La-Rh-Ga-Al compound La<sub>2</sub>Rh<sub>4</sub>Ga<sub>3</sub>Al [P-4m2, no. 115], neutral point defect Va<sub>Rh</sub> (site 3 of 3), cell size N<sub>atoms</sub> = 30 by AM05 -> density of states within about 0.4 eV of the Fermi level 0.582 states/eV per atom
Ti5NbIr6 [Immm], (010) surface, 10.5 Å film by r2SCAN+SOC (remark: doubtful: it includes the strain energy of another functional's geometry) -> surface energy 3.10 J/m2
Ga4TeSeS2 [No. 6], free-standing 2D crystal, 1 monolayer by DFT-LDA -> calculated band gap 1.40 eV
Mg-Hf-Rh-Ga compound MgHfRhGa [F-43m, no. 216] by DFT (PBEsol) -> density of states within about 0.4 eV of the Fermi level 0.444 states/eV per atom
Y-Ni-In compound YNi<sub>2</sub>In [P6<sub>3</sub>/mmc, no. 194], neutral point defect Ni<sub>In</sub>, cell size N<sub>atoms</sub> = 32 by DFT (PBEsol) -> density of states within about 0.4 eV of the Fermi level 0.707 states/eV per atom
Sc3Te4 [P-1], I substituting for Te (4-fold site), 1 in 20 by r2SCAN meta-GGA -> substitution energy 0.29 eV
yttrium scandium aluminum nitride (YSc<sub>4</sub>AlN<sub>6</sub>) [C2/m, no. 12], point defect Sr<sub>Sc</sub> (site 1 of 2), 1 in every 16 substituted by r2SCAN meta-GGA -> calculated widest gap near the Fermi level 0.825 eV, calculated gap between filled and empty levels 0.000 eV
Au12AgZn3 [P4/mmm], neutral Ag interstitial, 32-atom cell by DFT (PBEsol) -> density of states within about 0.4 eV of the Fermi level 0.276 states/eV per atom
Au-In compound AuIn<sub>2</sub> [Fm-3m, no. 225] by r2SCAN-L -> density of states within about 0.4 eV of the Fermi level 0.326 states/eV per atom
K<sub>2</sub>Sb<sub>2</sub>SeTe<sub>3</sub> [P1, no. 1], neutral point defect Te<sub>Se</sub>, cell size N<sub>atoms</sub> = 32 by HSE06 hybrid DFT -> calculated widest gap near the Fermi level 1.300 eV, calculated gap between filled and empty levels 1.300 eV
Hf-Cu-Zn compound Hf<sub>4</sub>CuZn<sub>3</sub> [P4/mmm, no. 123], (110) facet, film thickness 6.8 Å by r2SCAN meta-GGA -> mean distance to the nearest neighbour 2.783 Å, distance between the film's outermost nuclei 4.776 Å, shortest distance between two atoms 2.653 Å
magnesium hafnium sulfide (MgHf<sub>4</sub>S<sub>8</sub>) [C2/m, no. 12], neutral point defect Mg<sub>Hf</sub> (site 1 of 2), cell size N<sub>atoms</sub> = 26 by HSE06 hybrid DFT -> density of states within about 0.4 eV of the Fermi level 0.252 states/eV per atom
Mn-Pt-Ni compound MnPt<sub>2</sub>Ni<sub>9</sub> [P-3m1, no. 164], (0001) facet, film thickness 18.6 Å by DFT (PBEsol) -> work function 5.25 eV
BiInSb2Te6 [Pm] by SevenNet-0+D3(BJ) (machine-learned potential) -> shear modulus (Hill average) 11.28 GPa, Young's modulus (Hill average) 30.97 GPa, Poisson's ratio (Hill average) 0.373
titanium antimonide (Ti<sub>3</sub>Sb) [Pm-3m, no. 221], (111) facet, film thickness 4.7 Å by HSE06 hybrid DFT -> calculated band gap 0.00 eV; vs measured: bulk Ti3Sb (A15, Pm-3n): band gap = 0 eV (a metal, no gap)
strontium molybdenum nickel phosphide (SrMoNiP<sub>2</sub>) [I-4m2, no. 119], (100) facet, film thickness 3.9 Å by HSE06 hybrid DFT (remark: doubtful) -> calculated band gap 0.52 eV
yttrium iron germanide (YFe<sub>2</sub>Ge<sub>2</sub>) [I4/mmm, no. 139], (100) facet, film thickness 5.9 Å by r2SCAN meta-GGA -> density of states within about 0.2 eV of the Fermi level 0.515 states/eV per atom, spin polarisation near the Fermi level 17.64 %, largest spin moment on one atom 2.401 μB
Sc-Rh-Au-Ag compound Sc<sub>4</sub>RhAu<sub>2</sub>Ag [R-3m, no. 166], (11-20) facet, film thickness 7.1 Å by r2SCAN meta-GGA -> density of states within about 0.2 eV of the Fermi level 0.682 states/eV per atom
yttrium scandium indium nitride (Y<sub>3</sub>Sc<sub>3</sub>In<sub>2</sub>N<sub>8</sub>) [Pm, no. 6] by HSE12 -> calculated widest gap near the Fermi level 1.931 eV, calculated gap between filled and empty levels 1.931 eV
Fe-Pt compound FePt<sub>8</sub> [I4/mmm, no. 139], (110) facet, film thickness 11.7 Å by DFT (PBEsol) -> density of states within about 0.2 eV of the Fermi level 1.080 states/eV per atom, spin polarisation near the Fermi level -0.15 %, largest spin moment on one atom 3.283 μB
strontium platinum silicide (Sr<sub>2</sub>Pt<sub>4</sub>Si<sub>3</sub>) [C2, no. 5], neutral point defect Pt<sub>Si</sub> (5-fold site), 36-atom simulation cell, with respect to the elemental phases by HSE06 hybrid DFT (remark: doubtful: it includes the strain energy of another functional's geometry) -> defect formation energy 0.54 eV
L12 AgCu<sub>3</sub> by MACE-MPA-0 (machine-learned potential) (remark: without LO-TO splitting) -> top optical phonon 207 cm-1
BiTeO<sub>4</sub> [P1, no. 1], point defect Sb<sub>Te</sub> (3-fold site), 1 in every 8 substituted by r2SCAN+D4 -> net spin moment of the cell 1 μB, largest spin moment on one atom 0.143 μB
alpha-rubidium telluride [Pnma, no. 62], (010) facet, film thickness 8.2 Å by r2SCAN meta-GGA -> electron affinity 1.64 eV; vs measured: Rb2Te (phase not stated): electron affinity = 0.5 eV